{"formula": "ZrSSe", "sg": "P63mc", "case": "on the lattice of SnSSe", "xc": "rev-vdW-DF2", "bulk modulus [GPa]": 34}
{"formula": "TiCoCuNi", "sg": "F-43m", "xc": "PBEsol", "remark": "doubtful: the cell is unstable against strain in DFT", "second-order elastic constant C11 [GPa]": 126.7, "second-order elastic constant C12 [GPa]": 231.9, "second-order elastic constant C44 [GPa]": 98.98}
{"formula": "ScOI", "sg": "C2/m", "case": "-3% biaxial strain in the (100) plane, other dimensions held", "xc": "r2SCAN+D3(BJ)", "remark": "doubtful: two programs disagree under rVV10", "E_strain [meV per atom]": 22.19}
{"formula": "SbB4N5", "sg": "I-4", "xc": "r2SCAN", "electron effective mass m* [m₀]": 0.57}